PET-OMAD-S (machine-learned potential) run on tetragonal V6PdPt intermetallic (P-4m2), superlattice period 2 + 2 finished: E_form = -0.31 eV atom⁻¹
DFT-PBEsol run on tetragonal HfTiFe8Zn2 intermetallic (P-4m2), superlattice period 2 + 2 (remark: doubtful) finished: E_form = -0.20 eV atom⁻¹
DFT-r2SCAN run on AuAlZn (P4/mmm), 4 + 4 superlattice finished: E_form = -0.32 eV atom⁻¹
DFT-HSE06 run on tetragonal Sc2AuCd intermetallic (P4/mmm) finished: E_form = -0.61 eV atom⁻¹
RPA@r2SCAN run on orthorhombic vanadium monoboride (VB) (Pnma) finished: E_form = -0.84 eV atom⁻¹ [experiment: VB (Cmcm): formation enthalpy -138.49 kJ/mol, or -0.71768 eV/atom (298 K)]
DFT-PBEsol run on Cr2Co (Fd-3m) finished: E_form = 0.27 eV atom⁻¹
DFT-r2SCAN run on hexagonal europium gold arsenide (EuAuAs) (P63/mmc) (remark: doubtful: it includes the strain energy of another functional's geometry) finished: E_form = -1.07 eV atom⁻¹
WC run on rhombohedral cadmium titanium silicide (CdTi2Si) (R-3m) (remark: doubtful: it includes the strain energy of another functional's geometry) finished: E_form = -0.12 eV atom⁻¹
DFT-r2SCAN run on tetragonal GaAlIn2Zr2Ta2 (P4mm), superlattice period 2 + 2 finished: E_form = -0.26 eV atom⁻¹
DFT-PBEsol run on rhombohedral Hg4SrBi2 intermetallic (R-3m) finished: E_form = -0.26 eV atom⁻¹
MACE-MPA-0+D3(BJ) (machine-learned potential) run on orthorhombic PdNiTl2Cs2Se4 (Pmn21), superlattice period 2 + 2 finished: E_form = -0.59 eV atom⁻¹
DFT-r2SCAN run on MoWPt4 (Pmmm), 1 + 1 superlattice finished: E_form = -0.37 eV atom⁻¹
rSCAN run on tetragonal hafnium nickel gold silicide (HfNiAuSi2) (I-4m2) (remark: doubtful: it includes the strain energy of another functional's geometry) finished: E_form = -0.41 eV atom⁻¹
DFT-r2SCAN run on tetragonal dizirconium silicide (Zr2Si) (I4/mcm) finished: E_form = -0.84 eV atom⁻¹ [experiment: formation enthalpy -208.5 kJ/mol (tetragonal)]
DFT-HSE06 run on cubic niobium aluminum antimonide (Nb6AlSb) (F4132), superlattice period 2 + 2 (remark: doubtful: it includes the strain energy of another functional's geometry) finished: E_form = -0.33 eV atom⁻¹
DFT-r2SCAN run on tetragonal aluminum gallium telluride (AlGaTe2) (P4/mmm), superlattice period 3 + 3 finished: E_form = -0.23 eV atom⁻¹
OFR2 run on rhombohedral LaPtCu2 intermetallic (R3m) (remark: doubtful: it includes the strain energy of another functional's geometry) finished: E_form = -0.52 eV atom⁻¹
MS-B86bl run on trigonal niobium subcarbide (Nb2C) (P-3m1) (remark: doubtful: it includes the strain energy of another functional's geometry) finished: E_form = -0.54 eV atom⁻¹ [experiment: Nb2C (Mo2C type, hexagonal, P63/mmc): formation enthalpy -190 kJ/mol (298 K)]
SevenNet-0 (machine-learned potential) run on orthorhombic ZrTa3AlSn intermetallic (Amm2), superlattice period 2 + 2 finished: E_form = -0.03 eV atom⁻¹
DFT-PBEsol run on orthorhombic palladium copper silver antimonide (Pd3CuAgSb) (Pmma), superlattice period 2 + 2 finished: E_form = -0.23 eV atom⁻¹
DFT (LDA) run on tetragonal magnesium zinc tin antimonide (MgZnSn2Sb4) (I-4), superlattice period 1 + 1 (remark: doubtful: it includes the strain energy of another functional's geometry) finished: E_form = -0.05 eV atom⁻¹
PET-OMAD-S (machine-learned potential) run on Ir2In3 (P-3m1) finished: E_form = -0.12 eV atom⁻¹
PET-OMat-S (machine-learned potential) run on monoclinic Hf4Y2C3N3 (P2/m), superlattice period 1 + 1 finished: E_form = -1.35 eV atom⁻¹
r2SCAN+rVV10 run on tetragonal ZnYAsO (P4/nmm) finished: E_form = -2.09 eV atom⁻¹
WC run on Al2PBi (R-3m) (remark: doubtful: it includes the strain energy of another functional's geometry) finished: E_form = -0.12 eV atom⁻¹
DFT-HSE06 run on orthorhombic CoRuIrMgC (Pmm2), superlattice period 2 + 2 (remark: doubtful: it includes the strain energy of another functional's geometry) finished: E_form = 0.01 eV atom⁻¹
PBEsol+D3 run on monoclinic silver indium gallium oxide (Ag2InGaO4) (P2/m), superlattice period 1 + 1 (remark: doubtful: it includes the strain energy of another functional's geometry) finished: E_form = -1.22 eV atom⁻¹
MACE-MPA-0 (machine-learned potential) run on orthorhombic ZrTiNi4 intermetallic (Cmmm) finished: E_form = -0.37 eV atom⁻¹
DFT-PBEsol run on cubic PtAg3 intermetallic (Pm-3m) finished: E_form = 0.02 eV atom⁻¹
PET-MAD-S 1.6 (machine-learned potential) run on monoclinic W4BC (P2/c), superlattice period 1 + 1 finished: E_form = -0.08 eV atom⁻¹
DFT-r2SCAN run on Ba3PtPd4Au4 (C2/m), 1 + 1 superlattice finished: E_form = -0.65 eV atom⁻¹
MACE-MPA-0 (machine-learned potential) run on tetragonal Sc3Ru2Fe intermetallic (P4/mmm) finished: E_form = -0.37 eV atom⁻¹